| formula | symmetry | theory | remark | energy relative to the P-1 order with 50% unlike pairs [meV/atom] |
|---|---|---|---|---|
| Cd2Ga2Sn3 | P1 | HSE12 | doubtful: it includes the strain energy of another functional's geometry | 1.060 |